Calculated properties

the aqueous equilibrium [Ru(H2O)6]³⁺ + CO3²⁻ ⇌ [Ru(HCO3)(OH)(H2O)4]⁺ + H2O (ligand, in any protonation state: carbonate) was studied in r²SCAN-D4/SMD//B3LYP-D4 with no outer waters (remark: the same calculation in ωB97M-V/SMD missed its lab check; the method's mean absolute error on like measurements is 8.8 log units), where its log10 of the binding constant at 25 °C equals 38.0.
the aqueous equilibrium [Ba(H2O)9]²⁺ + C3H2O4²⁻ ⇌ [Ba(C3H2O4)(H2O)6] + 3 H2O (ligand, in any protonation state: malonate) was studied in ωB97M-V/SMD//B3LYP-D4 with no outer waters (remark: this method missed its lab check; the method's mean absolute error on like measurements is 8.1 log units), where its log10 of the binding constant at 25 °C equals 7.1 and its standard Gibbs energy of reaction at 25 °C equals -40.7 kJ/mol.
Within LC-ωPBE-D3(BJ)/SMD//B3LYP-D4 with no outer waters, the reaction of [Sr(H2O)9]²⁺ with H3SiO4⁻ in water to give [Sr(H3SiO4)(H2O)6]⁺ and 3 H2O (ligand, in any protonation state: silicate) (remark: the same calculation in ωB97M-V/SMD missed its lab check; the method's mean absolute error on like measurements is 8.8 log units) is found to have a log10 of the binding constant at 25 °C of 6.8.
the ligand exchange reaction [MnF2(H2O)4]⁺ + F⁻ → [MnF3(H2O)3] + H2O in water was studied in ωB97M-V/C-PCM//B3LYP-D4 with no outer waters (remark: the same calculation in ωB97M-V/SMD missed its lab check), where its log10 of the binding constant at 25 °C equals 19.5.
Within LC-ωPBE-D3(BJ)/SMD//B3LYP-D4 with no outer waters, the aqueous equilibrium [Zn(H2O)6]²⁺ + C2H3N3 ⇌ [Zn(C2H3N3)(H2O)5]²⁺ + H2O (ligand, in any protonation state: 1,2,3-triazole) (remark: the same calculation in ωB97M-V/SMD missed its lab check; the method's mean absolute error on like measurements is 8.8 log units) is found to have a log10 of the binding constant at 25 °C of 1.1.
the aqueous complexation of [In(H2O)6]³⁺ with the dianion C4H5NO4²⁻ yielding [In(C4H5NO4)(H2O)3]⁺ plus 3 H2O (ligand, in any protonation state: L-aspartate) was studied in r²SCAN-D4/SMD//B3LYP-D4 with no outer waters (remark: the same calculation in ωB97M-V/SMD missed its lab check; the method's mean absolute error on like measurements is 8.8 log units), where its log10 of the binding constant at 25 °C equals 28.4.
the aqueous equilibrium [Al(H2O)6]³⁺ + CH4N2O ⇌ [Al(CH4N2O)(H2O)5]³⁺ + H2O (ligand, in any protonation state: urea) was studied in r²SCAN-D4/SMD//B3LYP-D4 with no outer waters (remark: the same calculation in ωB97M-V/SMD missed its lab check; the method's mean absolute error on like measurements is 8.8 log units), where its log10 of the binding constant at 25 °C equals 2.8.
the reaction of [Zn(H2O)6]²⁺ with CH2N5⁻ in water to give [Zn(CH2N5)(H2O)5]⁺ and H2O (ligand, in any protonation state: 5-aminotetrazolate) was studied in ωB97M-V/SMD//B3LYP-D4 with 12 explicit outer waters (remark: this method missed its lab check; the method's mean absolute error on like measurements is 1.8 log units), where its log10 of the binding constant at 25 °C equals 2.3 and its standard Gibbs energy of reaction at 25 °C equals -12.9 kJ/mol.
Within ωB97M-V/SMD//B3LYP-D4 with 12 explicit outer waters, the ligand substitution reaction [Ga(C2H3N3)(H2O)5]³⁺ + C2H3N3 → [Ga(C2H3N3)2(H2O)4]³⁺ + H2O in water (ligand, in any protonation state: 1,2,4-triazole) (remark: this method missed its lab check; the method's mean absolute error on like measurements is 1.8 log units; a structure keeps a stray imaginary mode) is found to have a log10 of the binding constant at 25 °C of -2.4 and a standard Gibbs energy of reaction at 25 °C of 13.8 kJ/mol.
Within DLPNO-CCSD(T)/CBS//B3LYP-D4 plus ωB97M-V/SMD solvation with no outer waters, [Bi(H2O)8]³⁺(aq) + C2H8N2(aq) ⇌ [Bi(C2H8N2)(H2O)5]³⁺(aq) + 3 H2O (ligand, in any protonation state: ethylenediamine) (remark: the same calculation in ωB97M-V/SMD missed its lab check; the method's mean absolute error on like measurements is 9.5 log units) is found to have a log10 of the binding constant at 25 °C of 15.9.
Within ωB97M-V/SMD//B3LYP-D4 with 12 explicit outer waters, [Cu(H2O)4]⁺(aq) + C6H12NO4⁻(aq) ⇌ [Cu(C6H12NO4)(H2O)](aq) + 3 H2O (ligand, in any protonation state: bicinate) (remark: this method missed its lab check; the method's mean absolute error on like measurements is 1.8 log units) is found to have a log10 of the binding constant at 25 °C of 5.5 and a standard Gibbs energy of reaction at 25 °C of -31.6 kJ/mol.
ligand substitution in water ([Ga(C2O4)(H2O)4]⁺ + C2O4²⁻ ⇄ [Ga(C2O4)2(H2O)2]⁻ + 2 H2O) (ligand, in any protonation state: oxalate) was studied in DLPNO-CCSD(T)/CBS//B3LYP-D4 plus ωB97M-V/SMD solvation with no outer waters (remark: the same calculation in ωB97M-V/SMD missed its lab check; the method's mean absolute error on like measurements is 9.5 log units), where its log10 of the binding constant at 25 °C equals 21.7.
[Al(H2O)6]³⁺(aq) + CH3O3S⁻(aq) ⇌ [Al(CH3O3S)(H2O)5]²⁺(aq) + H2O (ligand, in any protonation state: methanesulfonate) was studied in r²SCAN-D4/SMD//B3LYP-D4 with 12 explicit outer waters (remark: the same calculation in ωB97M-V/SMD missed its lab check; the method's mean absolute error on like measurements is 1.9 log units), where its log10 of the binding constant at 25 °C equals 0.8.
the aqueous equilibrium [Co(H2O)6]²⁺ + C2H8N2 ⇌ [Co(C2H8N2)(H2O)4]²⁺ + 2 H2O (ligand, in any protonation state: ethylenediamine) was studied in ωB97M-V/SMD//B3LYP-D4 with no outer waters (remark: this method missed its lab check; the method's mean absolute error on like measurements is 8.1 log units), where its log10 of the binding constant at 25 °C equals 11.9 and its standard Gibbs energy of reaction at 25 °C equals -67.8 kJ/mol.
Within PBE0-D3(BJ)/SMD//B3LYP-D4 with no outer waters, the reaction of [Ni(H2O)6]²⁺ with C2F3O2⁻ in water to give [Ni(C2F3O2)(H2O)5]⁺ and H2O (ligand, in any protonation state: trifluoroacetate) (remark: the same calculation in ωB97M-V/SMD missed its lab check; the method's mean absolute error on like measurements is 8.8 log units) is found to have a log10 of the binding constant at 25 °C of 3.8.
the aqueous equilibrium [Co(NH3)5(H2O)]²⁺ + NH3 ⇌ [Co(NH3)6]²⁺ + H2O was studied in ωB97M-V/SMD//B3LYP-D4 with no outer waters (remark: this method missed its lab check; the method's mean absolute error on like measurements is 8.1 log units), where its log10 of the binding constant at 25 °C equals 1.7 and its standard Gibbs energy of reaction at 25 °C equals -9.5 kJ/mol.
the aqueous equilibrium [Al(H2O)6]³⁺ + P2O7⁴⁻ ⇌ [Al(HP2O7)(OH)(H2O)3]⁻ + 2 H2O (ligand, in any protonation state: pyrophosphate) was studied in r²SCAN-D4/SMD//B3LYP-D4 with no outer waters (remark: the same calculation in ωB97M-V/SMD missed its lab check; the method's mean absolute error on like measurements is 8.8 log units), where its log10 of the binding constant at 25 °C equals 47.4.
Within LC-ωPBE-D3(BJ)/SMD//B3LYP-D4 with no outer waters, the reaction [Sn(H2O)5]²⁺ + Cl⁻ ⇌ [SnCl(H2O)3]⁺ + 2 H2O in aqueous solution (remark: the same calculation in ωB97M-V/SMD missed its lab check; the method's mean absolute error on like measurements is 8.8 log units) is found to have a log10 of the binding constant at 25 °C of 14.4.
the aqueous equilibrium [Co(H2O)6]²⁺ + HO2⁻ ⇌ [Co(HO2)(H2O)5]⁺ + H2O (ligand, in any protonation state: peroxide) was studied in r²SCAN-D4/SMD//B3LYP-D4 with 12 explicit outer waters (remark: the same calculation in ωB97M-V/SMD missed its lab check; the method's mean absolute error on like measurements is 1.9 log units), where its log10 of the binding constant at 25 °C equals 6.7.
[Cu(H2O)4]⁺(aq) + C7H5O2⁻(aq) ⇌ [Cu(C7H5O2)(H2O)](aq) + 3 H2O (ligand, in any protonation state: benzoate) was studied in ωB97M-V/SMD//B3LYP-D4 with 12 explicit outer waters (remark: this method missed its lab check; the method's mean absolute error on like measurements is 1.8 log units), where its log10 of the binding constant at 25 °C equals 1.2 and its standard Gibbs energy of reaction at 25 °C equals -6.6 kJ/mol.
the complexation equilibrium [TiF2(H2O)4]²⁺ + F⁻ ⇌ [TiF3(H2O)3]⁺ + H2O in water was studied in ωB97M-V/SMD//B3LYP-D4 with 12 explicit outer waters (remark: this method missed its lab check; the method's mean absolute error on like measurements is 1.8 log units), where its log10 of the binding constant at 25 °C equals 7.1 and its standard Gibbs energy of reaction at 25 °C equals -40.4 kJ/mol.
[Bi(H2O)8]³⁺(aq) + NO3⁻(aq) ⇌ [Bi(NO3)(H2O)7]²⁺(aq) + H2O (ligand, in any protonation state: nitrate) was studied in DLPNO-CCSD(T)/CBS//B3LYP-D4 plus ωB97M-V/SMD solvation with no outer waters (remark: the same calculation in ωB97M-V/SMD missed its lab check; the method's mean absolute error on like measurements is 9.5 log units), where its log10 of the binding constant at 25 °C equals 3.6.
the reaction of [Pt(H2O)4]²⁺ with NO3⁻ in water to give [Pt(NO3)(H2O)3]⁺ and H2O (ligand, in any protonation state: nitrate) was studied in r²SCAN-D4/SMD//B3LYP-D4 with no outer waters (remark: the same calculation in ωB97M-V/SMD missed its lab check; the method's mean absolute error on like measurements is 8.8 log units), where its log10 of the binding constant at 25 °C equals 7.1.
the aqueous equilibrium [Cu(H2O)4]⁺ + CH5N ⇌ [Cu(CH5N)(H2O)3]⁺ + H2O (ligand, in any protonation state: methylamine) was studied in r²SCAN-D4/SMD//B3LYP-D4 with no outer waters (remark: the same calculation in ωB97M-V/SMD missed its lab check; the method's mean absolute error on like measurements is 8.8 log units), where its log10 of the binding constant at 25 °C equals 7.9.
the aqueous equilibrium [Ga(H2O)6]³⁺ + NH3 ⇌ [Ga(NH3)(H2O)5]³⁺ + H2O was studied in ωB97M-V/SMD//B3LYP-D4 with 12 explicit outer waters plus a DLPNO-CCSD(T) correction found without them (remark: the same calculation in ωB97M-V/SMD missed its lab check; the method's mean absolute error on like measurements is 2.3 log units), where its log10 of the binding constant at 25 °C equals 5.0.
the displacement of 2 H2O from aqueous [Y(H2O)8]³⁺ by one HO2⁻ anion to form [Y(HO2)(H2O)6]²⁺ (ligand, in any protonation state: peroxide) was studied in r²SCAN-D4/SMD//B3LYP-D4 with 12 explicit outer waters (remark: the same calculation in ωB97M-V/SMD missed its lab check; the method's mean absolute error on like measurements is 1.9 log units), where its log10 of the binding constant at 25 °C equals 5.4.
the conversion of [Co(H2O)6]²⁺ to the neutral complex [Co(C4H2O4)(H2O)5] in aqueous solution by uptake of C4H2O4²⁻ and loss of H2O (ligand, in any protonation state: maleate) was studied in ωB97M-V/SMD//B3LYP-D4 with 12 explicit outer waters (remark: this method missed its lab check; the method's mean absolute error on like measurements is 1.8 log units), where its log10 of the binding constant at 25 °C equals 5.5 and its standard Gibbs energy of reaction at 25 °C equals -31.2 kJ/mol.
the aqueous equilibrium [Ca(H2O)8]²⁺ + C2H4O7P2⁴⁻ ⇌ [Ca(C2H4O7P2)(H2O)4]²⁻ + 4 H2O (ligand, in any protonation state: 1-hydroxyethane-1,1-diphosphonate) was studied in r²SCAN-D4/SMD//B3LYP-D4 with 12 explicit outer waters (remark: the same calculation in ωB97M-V/SMD missed its lab check; the method's mean absolute error on like measurements is 1.9 log units), where its log10 of the binding constant at 25 °C equals 9.3.
Within LC-ωPBE-D3(BJ)/SMD//B3LYP-D4 with no outer waters, the binding of C3H2O4²⁻ to [Ni(C3H2O4)(H2O)4] in water to give [Ni(C3H2O4)2(H2O)2]²⁻ and 2 H2O (ligand, in any protonation state: malonate) (remark: the same calculation in ωB97M-V/SMD missed its lab check; the method's mean absolute error on like measurements is 8.8 log units) is found to have a log10 of the binding constant at 25 °C of 10.1.
the reaction of aqueous [HfF3(H2O)5]⁺ with F⁻ yielding dissolved [HfF4(H2O)2] plus 3 H2O was studied in LC-ωPBE-D3(BJ)/SMD//B3LYP-D4 with no outer waters (remark: the same calculation in ωB97M-V/SMD missed its lab check; the method's mean absolute error on like measurements is 8.8 log units; a structure keeps a stray imaginary mode), where its log10 of the binding constant at 25 °C equals 25.9.
[In(H2O)6]^3+ + HPO4^2- = [In(HPO4)(H2O)5]^+ + H2O (aqueous) (ligand, in any protonation state: phosphate) was studied in PBE0-D3(BJ)/SMD//B3LYP-D4 with no outer waters (remark: the same calculation in ωB97M-V/SMD missed its lab check; the method's mean absolute error on like measurements is 8.8 log units), where its log10 of the binding constant at 25 °C equals 22.6.
the ligand exchange [Cd(H2O)7]²⁺ + C6H4O2²⁻ ⇄ [Cd(C6H4O2)(H2O)3]⁰ + 4 H2O in aqueous medium (ligand, in any protonation state: catecholate) was studied in r²SCAN-D4/SMD//B3LYP-D4 with no outer waters (remark: the same calculation in ωB97M-V/SMD missed its lab check; the method's mean absolute error on like measurements is 8.8 log units), where its log10 of the binding constant at 25 °C equals 21.1.